Computed values

Calculations on an O atom (neighbours Ga at 1.91 Å (which has 4 O), Ga at 1.94 Å (4 O), In at 2.20 Å (5 O), Zn at 2.24 Å (4 O); 3.59 Å from the defect) at an O vacancy (charge 0; the missing O was bonded to 1 In, 1 Ga and 2 Zn; nearest metals Ga at 1.7 Å, Zn at 1.8 Å, Zn at 2.3 Å, In at 2.4 Å and Zn at 3.2 Å) in amorphous form of InGaZnO4 (spectral broadening 1 eV, measured ZnO peak used as the energy calibration standard) with r2SCAN with a full core hole (remark: such values missed their lab check; a learned potential made the glass) yield an onset of the O K-edge absorption (where the cross-section reaches 0.25 Mb) of 532.79 eV, a centroid of the O K-edge absorption (over 528 to 548 eV) of 538.43 eV, a peak energy of the O K-edge absorption (1st of 3 peaks) of 534.6 eV, a peak energy of the O K-edge absorption (2nd of 3 peaks) of 538.4 eV and a peak energy of the O K-edge absorption (3rd of 3 peaks) of 544.6 eV.